- InP (space group F-43m), ordered substitutional alloy with Al occupying 1/8 of the In sites, In<sub>7</sub>AlP<sub>8</sub> (F-43m), uncharged cell, stretched in the [111] direction with all other strains free to relax: HSE06 on r2SCAN geometries (remark: not checked against measurements; a rough estimate, from a coarse k-mesh; earlier instabilities weren't tested) ideal tensile strength (estimated at r2SCAN's peak strain) 13.1 GPa
- cleavage of adsorbed SiHCl<sub>3</sub> to adsorbed SiHCl<sub>2</sub> plus adsorbed Cl on Ru/Si-terminated CsCl-type RuSi(110) precovered to 3.1 PF<sub>3</sub> per nm², cell cross-section 0.97 nm^2: harmonic transition-state theory on RPBE//rev-vdW-DF2 (remark: the path may rise further; only an estimate, as no saddle converged; the reactant is unbound in this method, so this means little) log10 of the forward rate constant in s⁻¹ (200 °C) -1.3, log10 of the forward rate constant in s⁻¹ (300 °C) 0.9, log10 of the forward rate constant in s⁻¹ (400 °C) 2.5
- 2H-MoSe2 (P63/mmc) with V on 4.17% of the Mo sites (6.7×10²⁰ cm⁻³), bulk layered crystal, periodic array of neutral dopants, at the undoped r2SCAN+rVV10 lattice, no spin-orbit coupling: LAK on r2SCAN+rVV10 geometries (remark: not checked against measurements) Fermi level below the valence band edge (undoped host with as many holes in rigid bands) 0.292 eV, density of states at the Fermi level (undoped host with as many holes in rigid bands) 3.9e+21 per eV per cm³
- Ga2O3 (space group R-3c), corundum-type structure: DFT (PBEsol) lattice constant a 5.007 Å, lattice constant c 13.461 Å [experimental value: a = 4.98, c = 13.43 Å (α)]
- h-BN, B-on-N antisite defect next to a N vacancy, at the measured lattice, charge 0, spin 1/2, about Cs symmetry, nucleus: B with 2 N at 1.39 to 1.40 Å, 2.71 Å from the atom with the most spin: DD-PBE0 on HSE06 geometries isotropic ¹¹B hyperfine coupling a -7.16 MHz, axial ¹¹B hyperfine coupling b (A∥ = a + 2b) 0.62 MHz, quadrupole coupling eQVzz/h of ¹¹B -4.57 MHz, net spin on the atom (in its Voronoi cell) 0.001 electrons
- diamond cubic Si, substitutional Se atom next to a substitutional Sn atom, total magnetic moment 1 μB for q = +1 and 0 μB for q = 0: HISS (remark: such values missed their lab check) emission width at 0 K (electron capture at charge +1) 0.06 eV, emission width at 0 K (hole capture at charge 0) 0.06 eV
- β-PbF2(111), reaction Pb(acac)2* → Pb vacancy + Pb(acac)2(g) at a top Pb atom (originally bonded to 7 F), 1.35 nm² cell: rev-vdW-DF2//r2SCAN+rVV10 (remark: not checked against measurements; a state may be metastable; may include a rearrangement of the surface; the vacancy's form may be peculiar to r2SCAN+rVV10) desorption energy of the etch product 2.65 eV
- a 3-atom W cluster on α-cristobalite SiO2(101) with 2.4 OSiMe3 and 2.4 OH per nm², unreacted with the surface: rev-vdW-DF2 (remark: the same calculation in r2SCAN+rVV10 missed its lab check; may include a change of the surface itself; an atom lies within the surface; rests on an intact structure that is metastable against reacting with the surface; the flat form isn't level) energy of the heaped or upright form less the flat-lying form -0.05 eV
- amorphous In-Ga-Zn-O (In:Ga:Zn = 3:2:1), O atom (bonded to 1 In and 2 Ga; 2.93 Å from the defect) at interstitial H (charge +1; as a hydroxyl; nearest metals Ga at 2.3 Å, Zn at 2.5 Å, Ga at 2.7 Å, In at 2.7 Å and Ga at 3.0 Å): DFT (r2SCAN) (remark: not checked against measurements; a learned potential made the glass; without the cell's charged background, about 0.2 eV higher per unit of positive charge; with the core hole its sign may differ) initial-state O 1s binding-energy shift (relative to its element's mean in the defect-free film) 0.35 eV, initial-state O 1s binding-energy shift (relative to the same atom without the defect) 0.05 eV
- reaction AlH(CH3)2* → AlH(CH3)* + CH3* on Al/Sc-terminated Al3Sc(111) precovered with 2.5 Me-amd per nm², 2.03 nm² cell, Me-amd: N,N'-dimethylacetamidinate: r2SCAN+rVV10//rev-vdW-DF2 (remark: this method puts whole depositions too far uphill) reaction energy (each species adsorbed separately) 0.27 eV
- clean Si(001)-2×1, strained by +3.0% in its plane, reaction Bi (second layer) + Si (top layer) → Bi (top layer) + Si (second layer) (direct exchange between the top two layers; the two bonded atoms swap places directly, with no adatom or vacancy to help), 2.51 nm² cell: HSE06-D3(BJ)//r2SCAN+rVV10 (remark: not checked against measurements; a bare dimer is flat rather than buckled in some state; its electronic state is in doubt; on this stretched face a flat dimer may be lower) reaction energy -1.26 eV, reaction energy (to the product, at the best site found) -1.34 eV
- OH adsorbed on Al/Ru-terminated RuAl(110): optB88-vdW//rev-vdW-DF2 (remark: the same calculation in rev-vdW-DF2 missed its lab check) formation energy (against H2O(g) and H2(g)) -0.87 eV